Computed values

PBEsol run on Re2AlB2 (Cmmm) finished: cell volume per atom = 10.5 Å3/atom
HSE06@PBE run on Pt2S2TeSe, sheet (remark: doubtful) finished: valence band maximum below the vacuum level = 6.56 eV
PBEsol run on m-ZrO2, (0 0 1) facet, 10.4 Å slab finished: surface formation energy = 1.53 J/m^2; vs lab value: ZrO2 (monoclinic, P21/c): mean surface energy 3.4 J/m² (surface enthalpy, anhydrous surface, averaged over facets, calorimetry on nanoparticles)
PBE run on triclinic Nb8As7P (#1) finished: alloy formation enthalpy from the I41md parent compounds NbP and NbAs = 3.815 meV atom⁻¹
PBE+D3(BJ) run on monoclinic Al5GaN6 (#8), O_N (site 4 of 6), 16.7% O-doped finished: calculated widest gap in the density of states around EF = 2.530 eV, calculated E_gap (HOMO-LUMO) = 0.000 eV
SevenNet-l3i5 (machine-learned potential) run on orthorhombic GaTi2Si (#26) finished: bulk modulus B = 133 GPa
PBE+D3(BJ) run on monoclinic SnVTiS6 (#8), two-dimensional crystal, layer count 1 finished: DOS within ~0.2 eV of EF = 0.380 states/eV per atom, spin polarization ratio near the Fermi energy = 61.52 %, largest single-site spin moment (m_max) = 0.756 Bohr magnetons
PBE run on NaAuF4 (I4/mcm), neutral F vacancy, 24-atom cell, from the pure elements (remark: doubtful: it includes the strain energy of another functional's geometry) finished: formation energy = 2.66 eV